Computed values

At the B3LYP-D4/C-PCM level, the first transition state in the aqueous cleavage of the Si-O bond of Si(OSiH3)(CH3)2-OSiH3 (a cluster model of a low-k organosilicate) by acid hydrolysis with H3O⁺ (3 further explicit waters, etchant at 1 mol/L, associative path; at this point: Si-O forms and H transfer) shows an interatomic distance r(Si-O) for the bond to the departing group of 1.830 angstrom, an imaginary frequency magnitude of 157 cm^-1, a forming Si–O bond distance of 2.273 angstrom and an entering group–reaction centre–leaving group angle of 173 degrees.
According to r2SCAN meta-GGA, a Zn atom (neighbours O at 1.94, 1.98 and 2.05 Å; nearest metal Ga at 2.55 Å; 1.72 Å from the defect) at an O vacancy (charge +1; the missing O was bonded to 1 Ga and 2 Zn; nearest metals Ga at 1.6 Å, Zn at 1.7 Å, Zn at 2.6 Å, Ga at 3.0 Å and Zn at 3.7 Å) in amorphous In-Ga-Zn-O (In:Ga:Zn = 1:3:6) (remark: not checked against measurements; a learned potential made the glass; the isotropic part lacks core polarization; this form is never the stable one in HSE06) has a ⁶⁷Zn isotropic hyperfine parameter A_iso of 302 MHz, a ⁶⁷Zn hyperfine coupling A_xx (smallest-magnitude principal value) of 287 MHz, an intermediate-magnitude principal component of the zinc-67 hyperfine interaction of 290 MHz and a ⁶⁷Zn hyperfine tensor eigenvalue of greatest magnitude of 328 MHz.
According to r2SCAN+rVV10, tetragonal (P42/nmc) Hf0.5Zr0.5O2 with Ba on 3.12% of the cation sites and compensating vacancies on 1.56% of the O sites (clamped to the polar phase's (001) plane at -1% biaxial strain, in its own lowest orientation, one quasi-random Zr16Hf15BaO63 cell) (remark: not checked against measurements; the tetragonal cell is distorted, and is tetragonal only on average) has an average ion-clamped dielectric constant ε_∞ of 4.90.
At the DFT (PBEsol) level, CaZrO3 in its perovskite form ((111)-oriented film under -2% biaxial strain, space group P21/c, pseudocubic setting with a ≤ b ≤ c) (remark: the same calculation in r2SCAN+rVV10 missed its lab check; r2SCAN+rVV10 missed a lab check of how strain shifts anatase's soft mode) shows a wavenumber of the soft transverse optical phonon polarised along a of 91 cm^-1, a soft-mode frequency along the b axis of 182 cm^-1, a frequency of the c-polarised soft phonon of 182 cm^-1, a Δε_soft/ε_ion along a of 0.56, a soft-mode fraction of the ionic dielectric tensor component ε_ion,bb of 0.11 and a soft-mode fraction of the ionic dielectric constant along c of 0.11.
According to rev-vdW-DF2 on r2SCAN+rVV10 geometries, one Ti adatom on freestanding intact graphene with the in-plane lattice expanded by 4% biaxially (remark: not checked against measurements) has an energy barrier for passing through the monolayer from the landing site of 5.40 eV.
At the transition-state theory on rev-vdW-DF2//r2SCAN+rVV10 level, the reaction EtSH → SEt* + H* (by S-H scission, opening one of the surface's Si-O bonds; EtSH = ethanethiol) on amorphous SiO2 surface bearing 4.1 OH groups per nm² (1.45 nm² supercell, gas pressure 10 Pa) (remark: this method missed its lab check on sticking probabilities; a lower path may exist; one patch of a glass that a learned potential made; the slab has a lower form; with estimated vibrations) shows a log10 of the first-order rate constant for reaction of the adsorbed species, in s⁻¹, at 250 °C of -5.1.
According to r2SCAN meta-GGA, an O atom (bonded to 1 In and 2 Ga; 2.55 Å from the defect) at an O vacancy holding one H (charge -1; as H on metal; the missing O was bonded to 1 In, 1 Ga and 2 Zn; nearest metals Ga at 1.9 Å, Zn at 2.1 Å, In at 2.3 Å, Ga at 2.4 Å and Zn at 2.5 Å) in amorphous InGaZnO4 generated with a cooling rate of 270 K/ps (remark: not checked against measurements; a learned potential made the glass; metals trap two of the electrons, and in HSE06 such forms are almost never as stable as charge +1; without the cell's charged background, about 0.2 eV higher per unit of positive charge; with the core hole its sign may differ) has an initial-state O 1s core-level binding energy shift relative to the O average in the defect-free film of -0.05 eV and an O 1s binding energy shift without final-state effects, relative to the same atom in the absence of the defect of 0.15 eV.
At the HSE06 hybrid DFT level, Cr on Si's site in β-Si3N4 [P63/m] (neutral, 2 unpaired electrons) shows a minimum principal value of the onsite force-constant tensor Φ_ii of the chromium atom of 26.4 eV/Å², an on-site force constant of Cr along the intermediate principal axis of 32.4 eV/Å² and a Cr self-force constant along the stiffest principal axis of 34.7 eV/Å².
According to r2SCAN+rVV10, the reaction O-H* + MoCl5 → O-MoCl4* + HCl at a full inhibitor layer of acetic acid (bound by AcOH + OH* → C2H3O2* + H2O; 4.5 per nm²), less one molecule per cell, on hydroxylated m-ZrO2(-111) surface (4.5 bridging OH/nm²) (cell footprint 1.33 nm²) (remark: an unconfirmed saddle) has a transition-state Bader charge of the reacting O atom of -1.20 e, a transition-state Bader charge of the reacting H atom of 0.62 e, a transition-state Bader charge of the reacting Mo atom of 2.21 e and a transition-state Bader charge of the reacting Cl atom of -0.71 e.
At the r2SCAN ΔSCF level, the vacancy–In complex (V(O)–In(Ga)) in monoclinic Ga2O3 (charge 0, on the O site with 3 Ga at 1.84 to 1.94 Å and the Ga site with 4 O at 1.84 to 1.87 Å, atom: In with 3 O at 2.06 to 2.12 Å and 1 Ga at 2.56 Å, part of the defect) (remark: such values missed their lab check, which had only other elements) shows a ΔE_B(In 3d) relative to In_Ga (q = 0) of -0.01 eV, an initial-state contribution to the In 3d core-level shift relative to substitutional In on the Ga site in charge state 0 of 0.49 eV and a final-state relaxation contribution to the In 3d BE shift (reference: In on the Ga sublattice at charge 0) of -0.50 eV.
According to scalar-relativistic r2SCAN, an isolated pair of neutral Li and Au atoms (lowest electronic state found) has an ε_HOMO(R = 0.4 Å) of -3.81 eV, an ε_HOMO(R = 0.45 Å) of -3.88 eV, an ε_HOMO(R = 0.5 Å) of -3.91 eV, an ε_HOMO(R = 0.6 Å) of -3.95 eV, an ε_HOMO(R = 0.7 Å) of -3.94 eV and an ε_HOMO(R = 0.8 Å) of -3.87 eV.
At the r2SCAN+rVV10//rev-vdW-DF2 level, the reaction Al(N(CH3)2)(CH3)* → Al(N(CH3)2)* + CH3* on W(110) (remark: this method puts whole depositions too far uphill) shows a reaction energy relative to isolated adsorbed species, without coadsorbate interactions of -0.28 eV.